First-principles data

1. PbRuO3 [Pm-3m]: WC density of states within about 0.2 eV of the Fermi energy 0.561 states/eV per atom, spin polarization near E_F -4.33 %, largest on-site spin moment 0.953 μ_B
2. CuSe [F-43m]: DFT-LDA density of states within about 0.2 eV of the Fermi energy 0.754 states/eV per atom, mean Fermi speed 5.615 10⁵ m/s, shear modulus (VRH average) 11.53 GPa, aggregate Young's modulus Y (VRH) 33.12 GPa, second-order elastic constant C11 94.55 GPa, second-order elastic constant C12 83.04 GPa
3. Bi2MnFeO6 [R3]: r2SCAN meta-GGA density of states within about 0.2 eV of the Fermi energy 0.358 states/eV per atom, spin polarization near E_F -100 %, largest on-site spin moment 3.932 μ_B
4. TiVFe2 [P4/mmm], +2.4% uniaxial strain along [001]: DFT (PBEsol) density of states within about 0.2 eV of the Fermi energy 0.908 states/eV per atom, mean Fermi speed 2.537 10⁵ m/s, spin polarization near E_F 55.30 %, largest on-site spin moment 0.529 μ_B, elastic strain energy 4.011 meV/atom, uniaxial normal stress (compression negative) 4.638 GPa
5. ZrTaSiGe [Pmm2]: AM05 density of states within about 0.2 eV of the Fermi energy 0.440 states/eV per atom
6. Sc2In [P63/mmc], -1.2% biaxial strain in the (10-10) plane: WC density of states within about 0.2 eV of the Fermi energy 1.385 states/eV per atom, elastic strain energy 2.626 meV/atom, mean biaxial stress (tension positive) -1.707 GPa
7. HfWN2 [P-6m2]: WC density of states within about 0.2 eV of the Fermi energy 0.183 states/eV per atom, mean Fermi speed 2.764 10⁵ m/s
8. CsCl-type RhIn: r2SCAN meta-GGA density of states within about 0.2 eV of the Fermi energy 0.525 states/eV per atom, mean Fermi speed 4.017 10⁵ m/s, melting temperature T_m 1739 K
9. SiGe [P63/mmc]: GFN1-xTB (tight binding) density of states within about 0.2 eV of the Fermi energy 0.458 states/eV per atom, mean Fermi speed 6.479 10⁵ m/s, shear modulus (VRH average) 36.63 GPa, aggregate Young's modulus Y (VRH) 98.39 GPa, relative energy vs. the sphalerite-type polymorph 368.1 meV/atom
10. A15 Mo3Ir: DFT (PBEsol) density of states within about 0.2 eV of the Fermi energy 1.166 states/eV per atom
11. Ta3Nb3Ge2 [R32], +1.5% uniaxial strain along [0001]: DFT (PBE) density of states within about 0.2 eV of the Fermi energy 1.206 states/eV per atom, elastic strain energy 1.522 meV/atom, uniaxial normal stress (compression negative) 2.036 GPa
12. CaRuO2S [P4/mmm], on the lattice of SrRuO2S: DFT (PBEsol) density of states within about 0.2 eV of the Fermi energy 0.636 states/eV per atom, spin polarization near E_F 14.35 %